We ran DFT-HSE06 on NaErTi2O6 in Pmn21, no. 31 (remark: 4f levels left out) and found that its calculated band gap is 4.1 eV.
We ran DFT-PBEsol on La6As5Se in C2/m, no. 12 and found that its volume is 28 Å³/atom.
We ran DFT-r2SCAN on the (001) surface of Ti2NbTl in Cmcm, no. 63 (remark: on (001), with the saddle 0.65 eV below the gas) and found that its barrier to splitting gaseous H2O in r2SCAN is 0.00 eV.
When the (110) surface of Ti6AuSn in Pm-3, no. 200 is calculated with DFT-r2SCAN, the surface energy is 2.0 J/m2.
When BaSrHfSnO6 in F-43m, no. 216 is calculated with r2SCAN+rVV10, the volume is 14 Å³/atom.
We ran DFT-r2SCAN on CaPdCd2 in Pnma, no. 62 and found that its bulk modulus is 65 GPa.
When TiNbN2 in P4/mmm, no. 123 is calculated with DFT-r2SCAN, the elongation of the equilibrium shape is 1.1, the flatness of the equilibrium shape is 1, the share of the equilibrium shape on its main form of face is 68.8 %, the mean surface energy of the equilibrium shape is 1.35 J/m², the formation energy of a 5 nm particle is -1.394 eV per atom and the sphericity of the equilibrium shape is 0.81.
When the (210) surface of Hf2InGa2 in P4/mbm is calculated with DFT-r2SCAN, the surface energy is 1.4 J/m2.
When Bi16O16(CO3)(SO3)7 in P1, no. 1 is calculated with DFT-HSE06, the volume is 15 Å³/atom.
We ran DFT-r2SCAN on PrTcAl in Imma, no. 74 and found that its density is 7.33 g/cm³, its energy above competing phases is 81 meV/atom and its states at Fermi level is 0.61 per eV per atom.
We ran r2SCAN+rVV10 on Li6AuIn in R-3m and found that its density is 4.41 g/cm³, its energy above competing phases is 14 meV/atom, its cohesive energy is 2.33 eV/atom and its states at Fermi level is 0.34 per eV per atom.
When Ag16Hg8Sn7WSe8S24 in Cm is calculated with r2SCAN+rVV10, the energy of formation is -0.3 eV/atom.